Computed values

We ran PBEsol on trigonal Pd2AsTe3 (P-3m1) and found that its density of states within about 0.4 eV of the Fermi level is 0.418 states/eV per atom.

We ran r2SCAN on hexagonal Na3Sr3Sb2Bi (P-62m) and found that its lowest optical phonon at the zone centre (negative if imaginary) is 66.32 cm⁻¹.

We ran HSE06 on Ni2GaS4 (Fd-3m) and found that its calculated band gap is 0.0 eV.

We ran PBEsol on monoclinic SnHgNa2SSe3 (Cm) and found that its lattice constant a is 7.849 Å, its lattice constant b is 8.262 Å, its lattice constant c is 6.927 Å, its density is 4.937 g/cm³, its mean distance to the nearest neighbour is 2.612 Å and its β of the conventional cell is 108.2 °.

We ran r2SCAN on zircon VLuO4 and found that its elastic constant C33 is 328.4 GPa, its elastic constant C44 is 49.99 GPa, its Poisson's ratio (Hill average) is 0.332, its longitudinal speed of sound in a polycrystal is 6.019 km/s, its transverse speed of sound in a polycrystal is 3.016 km/s and its elastic Debye temperature is 430.1 K.

When orthorhombic Zn4Pd (Immm) (on the lattice of PdCu4) is calculated with PBEsol, the density of states within about 0.2 eV of the Fermi level is 0.256 states/eV per atom, the shear modulus (Hill average) is 58.13 GPa, the Young's modulus (Hill average) is 160.9 GPa, the Poisson's ratio (Hill average) is 0.384, the longitudinal speed of sound in a polycrystal is 5.518 km/s and the transverse speed of sound in a polycrystal is 2.393 km/s.

We ran PET-OMAD-S (machine-learned potential) on tetragonal IrSc2 (I4/mcm) and found that its formation energy is -0.8 eV/atom.

When orthorhombic Ba2CuAsBi (Cmc2_1) is calculated with MACE-MPA-0 (machine-learned potential), the bulk modulus is 30 GPa.

When PbHgSnS3 (P3m1) is calculated with PBEsol, the formation energy is -0.3 eV/atom.

We ran SOGGA11 on hexagonal CSe2 (P6_3/mmc) (remark: doubtful: it includes the strain energy of another functional's geometry) and found that its energy relative to the Cmce structure is 822.8 meV/atom.

We ran PBEsol on Pb3CdSe2Te2 (R-3m) and found that its hole mass (harmonic mean over directions) is 0.399 m_e.

When TiSe2 (Pa-3) is calculated with r2SCAN+D3(BJ), the density is 5.528 g/cm³, the mean distance to the nearest neighbour is 2.576 Å, the lattice constant a is 6.277 Å and the shortest distance from Ti to another atom is 2.576 Å. As measured, TiSe2 (hexagonal, P-3m1) has a density of 5.26 g/cm³.

We ran rev-vdW-DF2 on rhombohedral Al3B4N4P3 (R3m) and found that its volume is 11 Å³/atom.

We ran optB88-vdW on TiSe5 (Cmcm) (+2.4% biaxial strain in the (010) plane) and found that its calculated band gap is 0.0 eV.

When Ga5Sb3Se3 (Pmm2) is calculated with PET-MAD-S 1.6 (machine-learned potential), the shear modulus (Hill average) is 21.18 GPa, the Young's modulus (Hill average) is 52.79 GPa, the Poisson's ratio (Hill average) is 0.246, the longitudinal speed of sound in a polycrystal is 3.516 km/s, the transverse speed of sound in a polycrystal is 2.041 km/s and the elastic Debye temperature is 221.4 K.

When orthorhombic YMg5 (Cmmm) is calculated with BEEF-vdW, the volume is 25 Å³/atom.